Simulation summary

formula	space group	case	method	result
Zr5Ru6Al	Immm	-	rSCAN	average DOS within approximately ±0.4 eV of the Fermi level 0.264 states/eV per atom
TiCo₆Al₅	Cmmm, No. 65	-	PBEsol	average DOS within approximately ±0.4 eV of the Fermi level 0.607 states/eV per atom; G_VRH 96.55 GPa; VRH-averaged elastic modulus E 248.7 GPa; Poisson's ratio (Voigt–Reuss–Hill average) 0.288; polycrystalline P-wave velocity 7.080 km/s; transverse elastic wave velocity in the polycrystal 3.863 km/s
YNi₁₁Si	C2/m, No. 12	-	PBEsol	average DOS within approximately ±0.4 eV of the Fermi level 1.540 states/eV per atom; spin polarization around the Fermi energy -13.42 %; largest atomic spin magnetic moment 0.186 Bohr magnetons
Pt₂SeS₂Te	P1, No. 1	-	HSE06+D3(BJ)	average DOS within approximately ±0.4 eV of the Fermi level 0.142 states/eV per atom
Y2Mn2ReNiSi4	I-4	-	r2SCAN	average DOS within approximately ±0.4 eV of the Fermi level 0.516 states/eV per atom; spin polarization around the Fermi energy -10.18 %; largest atomic spin magnetic moment 3.465 Bohr magnetons; excess enthalpy over a mechanical mixture of P4̄m2 Y₂Mn₃NiSi₄ and P4̄m2 Y₂Re₃NiSi₄ -18.20 meV per atom
HfNi₂Si₂	I4/mmm, No. 139	As-on-Si substitution, 1 of 18 replaced	HSE06	average DOS within approximately ±0.4 eV of the Fermi level 0.326 states/eV per atom
Mg7Au2In	I4/mmm	-	r²SCAN+D3(BJ)	average DOS within approximately ±0.4 eV of the Fermi level 0.364 states/eV per atom
PdZn8	I4/mmm	-	PBEsol	average DOS within approximately ±0.4 eV of the Fermi level 0.264 states/eV per atom